Simulation summary

MACE-MPA-0 (machine-learned potential) predicts that NaSrSn2O6 (sodium strontium tin oxide) (Cmmm) has a ΔEf of -1.9 eV per atom. r²SCAN predicts that Hf3Te4 (R-3m) (remark: doubtful: it includes the strain energy of another functional's geometry) has a ΔEf of -0.6 eV per atom. r²SCAN predicts that SrTi2B2O7 (R32) has a ΔEf of -2.9 eV per atom. PET-OMat-S (machine-learned potential) predicts that NbWTaSi6 (I4mm) has a ΔEf of -0.4 eV per atom. revTPSS gives Ba2BiNbO6 (Pmm2) (remark: doubtful: it includes the strain energy of another functional's geometry) a ΔEf of -2.3 eV per atom. SevenNet-0 (machine-learned potential) predicts that Sc2GaN3 (P-3m1) has a ΔEf of -1.3 eV per atom. SevenNet-l3i5 (machine-learned potential) gives Sr2HfTiO6 (I4/m) a ΔEf of -3.3 eV per atom. PW91 gives dolomite-type CaB2SnO6 a ΔEf of -2.5 eV per atom. GGA-PBE gives Li4ReO4 (I4/m) a ΔEf of -1.8 eV per atom. GGA-PBEsol gives TiIrO3 (titanium iridium oxide) (R3c) (remark: doubtful: it includes the strain energy of another functional's geometry) a ΔEf of -1.7 eV per atom. GGA-PBE predicts that InGaAl4N6 (indium gallium aluminum nitride) (P3m1) (remark: doubtful: it includes the strain energy of another functional's geometry) has a ΔEf of -0.9 eV per atom. GGA-PBE predicts that an isolated sheet of MoReSe4 (molybdenum rhenium selenide) (remark: doubtful: it includes the strain energy of another functional's geometry) has a ΔEf of -0.4 eV per atom. PBE+D3 predicts that CsCl-type HgLa has a ΔEf of -0.5 eV per atom. LDA gives W2MoN3 (Imm2) (Imm2 order with 42% unlike pairs) (remark: doubtful: it includes the strain energy of another functional's geometry) a ΔEf of -0.8 eV per atom. r²SCAN gives ScSb3Se4Te2 (R3m) (remark: doubtful: it includes the strain energy of another functional's geometry) a ΔEf of -0.6 eV per atom. GGA-PBEsol predicts that SnSiGe2 (Cm) has a ΔEf of 0.1 eV per atom. GGA-PBE predicts that YMnGe3 (Cmmm) has a ΔEf of -0.3 eV per atom. GGA-PBEsol gives BaNb2Bi2O11 (barium niobium bismuth oxide) (R-3m) (remark: doubtful: it includes the strain energy of another functional's geometry) a ΔEf of -1.8 eV per atom. GGA-PBEsol predicts that Ca2CdSb (calcium cadmium antimonide) (Amm2) has a ΔEf of -0.7 eV per atom. revPBE predicts that BiVO4 (bismuth vanadium oxide) (Cmmm) has a ΔEf of -1.5 eV per atom. GGA-PBE gives orthorhombic OsB2 (Pmmn) (remark: doubtful: it includes the strain energy of another functional's geometry) a ΔEf of -0.2 eV per atom. GGA-PBE predicts that MgCuF4 (magnesium copper fluoride) (Cmmm) has a ΔEf of -2.5 eV per atom. GGA-PBEsol predicts that ZrSiC2 (P63mc) (remark: doubtful: it includes the strain energy of another functional's geometry) has a ΔEf of 0.0 eV per atom. GGA-PBEsol predicts that InH3 (indium hydride) (Pm-3m) (remark: doubtful: it includes the strain energy of another functional's geometry) has a ΔEf of 0.2 eV per atom.